According to ωB97X-D3(BJ), the homogeneous gas-phase protolytic reaction between Ta(CH3)2Cl2F and HF producing Ta(CH3)Cl2F2 and CH4 has an entropy of reaction at 298 K and 1 bar of -0.8 J/(mol K) and a zero-point energy correction to the reaction enthalpy of 5.1 kJ/mol. At the ωB97X-D3(BJ) level, the gas-phase protolysis W((CH3)3CN)2(N(CH3)2)2 + CH3OH → W((CH3)3CN)2(N(CH3)2)(CH3O) + HN(CH3)2 shows an entropy of reaction at 298 K and 1 bar of 10.7 J/(mol K) and a zero-point energy correction to the reaction enthalpy of 3.1 kJ/mol. At the ωB97X-D3(BJ) level, the gas-phase protolysis WCl5 + HBr → WBrCl4 + HCl shows an entropy of reaction at 298 K and 1 bar of 5.5 J/(mol K) and a zero-point energy correction to the reaction enthalpy of 0.8 kJ/mol. At the ωB97X-D3(BJ) level, the gas-phase abstraction Ru(C2H5)Cp(CO)2 + F → Ru(CH3CH)Cp(CO)2 + HF shows an entropy of reaction at 298 K and 1 bar of 29.0 J/(mol K) and a zero-point energy correction to the reaction enthalpy of -13.4 kJ/mol.